First-principles data

1. α-NiMoO$_{4}$, $\mathrm{Se_{Mo}}$ (site 2 of 2), on 1 of 4 sublattice sites: HSE calculated maximum gap around the Fermi energy 3.991 eV, calculated energy of the lowest unoccupied state relative to the highest occupied state 3.991 eV, net spin magnetic moment per cell 8 Bohr magnetons, largest on-site spin moment 1.745 Bohr magnetons; vs measured: undoped NiMoO4 (C2/m): optical gap 2.81 eV (powder, UV-Vis diffuse reflectance)